DFT results

Formula & System & Theory & Remark & Last normal stress before it first gives way [GPa] \\
\hline
Σ9 (221)[1-10] symmetric tilt grain boundary in fcc Cu & 0 K tensile test along the GB normal without lateral cell relaxation, 450 eV cutoff, 40-site bicrystal with a minimum width of 2.5 Å and a boundary every 12 Å & RPBE & not checked against measurements & 9.9 \\